crystal  functional  remark  energy relative to the Cmcm phase [meV per atom]
zinc-blende SnTe  LDA  doubtful: it includes the strain energy of another functional's geometry  343.5